Calculations on Lu₆ZnIn₂ in P-62m, no. 189 with DFT (PBEsol) yield an average DOS within approximately ±0.2 eV of the Fermi level of 1.409 states/eV per atom.
With MN12-L, we obtain for Nb₈Ru in I4/mmm, no. 139 an average DOS within approximately ±0.2 eV of the Fermi level of 0.952 states/eV per atom.
Calculations on Mo₄VCo₅ in P4/mmm, no. 123 with MACE-MPA-0 (machine-learned potential) yield an E_f of 0.0 eV per atom.
Calculations on PtAgCuAl₅ in P3m1, no. 156 with MACE-MPA-0 (machine-learned potential) yield a frequency of the lowest Γ-point optical mode (negative values denote imaginary frequencies) of 46.65 cm⁻¹.
With r2SCAN meta-GGA, we obtain for Cd₅ZnS₃Se₃ in P3m1, no. 156 an atomic volume of 26 Å^3/atom.
Calculations on CrV₂S₆ in C2/m, no. 12 with rev-vdW-DF2 yield a calculated energy gap of 0.0 eV.
Calculations on SeOH₂ in Pca2₁, no. 29 with revTPSS yield a conduction-band effective mass of 0.55 m_e.
Calculations on Hf₂Ti₃Fe in R-3m, no. 166 with r2SCAN meta-GGA yield a volumetric mass density of 8.973 g/cm^3, a mean NN distance of 2.614 Å, an a-axis length of 5.579 Å, a unit-cell edge length c of 11.46 Å and a mean distance between the titanium site and the 6 closest atoms of 2.692 Å.